Calculated properties

Si(111) surface with each topmost Si atom bonded to one H atom, etch step (*Si)Si(OH)3 + HCl(g) → *SiH + SiCl(OH)3(g) (HCl breaking the last Si-Si back bond), 1.15 nm² cell; transition-state theory on HSE06-D3(BJ)//r2SCAN+rVV10 with a CCSD(T) cluster correction (remark: r2SCAN+rVV10 missed its lab check on barriers); log10 reaction rate (s⁻¹ per free site, from gas, 1 Torr, 25 °C) -19.1; log10 reaction rate (s⁻¹ per free site, from gas, 1 Torr, 250 °C) -10.2; log10 reaction rate (s⁻¹ per free site, from gas, 1 Torr, 600 °C) -5.4; log₁₀[k(25 °C)/s⁻¹] for reaction from the adsorbed complex -14.4; log₁₀[k(250 °C)/s⁻¹] for reaction from the adsorbed complex -3.4; log₁₀[k(600 °C)/s⁻¹] for reaction from the adsorbed complex 2.4
α-cristobalite SiO2(101) with 4.9 single silanols per nm², reaction O-MoCl4* + H2 → O-MoHCl3* + HCl (co-reactant's ligand exchange; following O-H* + MoCl5 → O-MoCl4* + HCl; the grafted Mo is bonded to one O of the surface), 1.63 nm² cell; transition-state theory on r2SCAN+rVV10 (remark: this method missed its lab check on barriers); base-10 logarithm of the per-site rate (s⁻¹, per free site) of barrier crossing from the gas at 1 Torr and 100 °C -8.5; base-10 logarithm of the per-site rate (s⁻¹, per free site) of barrier crossing from the gas at 1 Torr and 200 °C -6.0; base-10 logarithm of the per-site rate (s⁻¹, per free site) of barrier crossing from the gas at 1 Torr and 300 °C -4.4; base-10 logarithm of the per-site rate (s⁻¹, per free site) of barrier crossing from the gas at 1 Torr and 400 °C -3.2